{"compound": "tetragonal Ti5MoN6", "space_group": "I4/mmm", "method": "vdW-DF-C09", "remark": "doubtful: it includes the strain energy of another functional's geometry", "enthalpy of formation [eV per atom]": -1.09}
{"compound": "tetragonal Ta8Cr", "space_group": "I4/mmm", "system": "(110) surface plane, 13.8 Å thick", "method": "DFT (r2SCAN)", "density of states within about 0.2 eV of the Fermi energy [states/eV per atom]": 1.240}
{"compound": "monoclinic Pd5Ag2", "space_group": "C2/c", "system": "(001) surface plane, 10.7 Å thick", "method": "PET-MAD-S 1.6 (machine-learned potential)", "specific surface energy [J/m2]": 1.65}
{"compound": "monoclinic MnFe2Co2", "space_group": "C2/m", "method": "DFT (r2SCAN)", "remark": "doubtful", "average volume per atom [Å^3/atom]": 12.0}